compound & space group & theory & net magnetization [μB/atom] \\
\hline
Sr$_{4}$CoFeN$_{4}$ & Amm2, orthorhombic & r²SCAN & 0.00 \\